## ThLa4 in #166
DFT (r2SCAN) results
ρ_calc: 7.26 g/cm^3
cohesive energy Ec: 4.32 eV/atom